According to DFT-PBEsol, CdZnSi2O6 (R3) (under uniaxial strain of +3% in the [1-100] direction) has a lattice parameter c of 14.41 Å, a volumetric mass density of 5.543 g/cc, an average nearest-neighbour interatomic distance of 1.841 Å, a shortest Zn–X distance (X in the first shell) of 1.952 Å, a longest Zn–X distance (X = first-shell neighbor) of 1.977 Å and an average transverse strain of -0.871 %.

At the DFT (LDA) level, 33R-SiC (R3m) (-2% uniaxial strain along [1-100]) shows a lattice parameter c of 82.90 Å, a volumetric mass density of 3.304 g/cc, an average nearest-neighbour interatomic distance of 1.859 Å, a shortest Si–X distance (X in the first shell) of 1.858 Å, a longest Si–X distance (X = first-shell neighbor) of 1.884 Å and an average transverse strain of 0.321 %. Experimentally, unstrained SiC (33R, R3m) has a = 3.073, c = 82.94 Å (hexagonal axes). Experimentally, unstrained SiC (4-layer polytype, P63mc) has a density of 3.18 g/cm³ (ceramic, sintered, mixed 4H/6H, powder with 0.38 wt% O).

At the PET-OMat-S (machine-learned potential) level, PbSi7C8 (P3m1) (at 5 gigapascals) shows a cell volume per atom of 11 Å³/atom.

At the PET-OMAD-S (machine-learned potential) level, Nb2CN (C2/m) shows a ΔH_f of -0.9 eV/atom.

According to SevenNet-0 (machine-learned potential), CsLaCl4 (R-3m) (at 1.5 gigapascals) (remark: without LO-TO splitting) has a highest-frequency Γ mode without LO–TO splitting of 229 cm-1.

According to DFT-PBEsol, HfTi2VO8 (P2) has a magnetization M of 0.1 μ_B/atom.

According to SevenNet-0 (machine-learned potential), K2NbSbO6 (Fm-3m) has a cell volume per atom of 13 Å³/atom.

At the PBE+D3(BJ) level, InGaSe2 (R3m) ((0001) in-plane biaxial strain of +2%, no out-of-plane cell relaxation) shows an average nearest-neighbour interatomic distance of 2.590 Å, a shortest In–X distance (X in the first shell) of 2.626 Å and a longest In–X distance (X = first-shell neighbor) of 2.645 Å.